DFT results

With LDA, we obtain for hexagonal ordered WSe1.5Te0.5 (P-6m2) (P3m1 order with 15% unlike pairs) (remark: doubtful: it includes the strain energy of another functional's geometry) an energy relative to the P3m1 order with 6% unlike pairs of 0.949 meV/atom.